According to LAK with a full core hole on r²SCAN geometries, an O atom (neighbours Ga at 1.86 Å (which has 5 O), Zn at 1.94 Å (4 O), In at 2.13 Å (5 O); 2.62 Å from the defect) at an O vacancy (charge 0; the missing O was bonded to 2 Ga and 1 Zn; nearest metals Zn at 1.6 Å, Ga at 1.8 Å, Ga at 1.8 Å, Zn at 3.2 Å and In at 3.4 Å) in amorphous InGaZnO4 (cooled at 270 K/ps) (1 eV broadening, energy scale calibrated to ZnO's measured peak) (remark: not checked against measurements; a learned potential made the glass) has an O K-edge XAS peak cross-section (1st of 3 peaks) of 1.02 Mb, a peak absorption cross section at the oxygen K edge (2nd peak out of 3) of 0.55 Mb and an oxygen K-edge X-ray absorption cross section at peak 3 of 3 of 0.40 Mb.